Computed values

r²SCAN-D4//rev-vdW-DF2 gives Al(NH3)Cl3 (solid) (Pbca molecular crystal, 8 f.u. per primitive cell) (remark: the same calculation in rev-vdW-DF2 missed its lab check on differences between like compounds; melting and decomposition are ignored) a log₁₀[p_vap(25 °C)/Pa] of -3.4, a log₁₀[p_vap(125 °C)/Pa] of 1.1, a log₁₀[p_vap(175 °C)/Pa] of 2.6, a log₁₀[p_vap(225 °C)/Pa] of 3.7 and a subl. temp. (VP = 1 mmHg) of 432 K. HSE06 predicts that the As interstitial in boron nitride (space group F-43m, #216) (defect charge of +3) has a smallest eigenvalue of the on-site force-constant matrix of As of 46.2 eV/Å², an on-site force constant of As along the intermediate principal axis of 53.4 eV/Å² and a largest eigenvalue of the on-site force-constant matrix of As of 53.4 eV/Å². ωB97M-V/SMD//B3LYP-D4 gives the aqueous cleavage of the Si-O bond of Si(OSiH3)F2-OSiH3 (a cluster model of SiO2) by water (helped by NH4⁺) (3 further explicit waters, etchant at 1 mol/L, associative path) (remark: this method missed its lab check) a relative Gibbs energy of the pre-reactive complex (25 °C, separated reactants as zero) of 35.4 kJ/mol, a Gibbs energy of activation Δ‡G for TS1 measured from the isolated reactants (formation of the Si-O bond, 25 °C) of 45.4 kJ/mol, a Gibbs energy change from the separated reactants to the first intermediate (adduct) at 25 °C of 41.5 kJ/mol, a TS2 free energy referenced to the free reactants (H-transfer step, T = 25 °C) of 45.1 kJ/mol, a free energy of intermediate 2 (an adduct) with respect to the isolated reactants at 25 °C of 39.9 kJ/mol and a Gibbs free energy change for forming the third intermediate (adduct) from the isolated reactants at 25 °C of 50.4 kJ/mol. r²SCAN gives the O interstitial in rhodium (space group Fm-3m, #225) (O at its preferred site, with 4 Rh in its coordination shell) (remark: rough, from a coarse k-mesh) a trace of the relaxation volume tensor of 12.1 Å^3.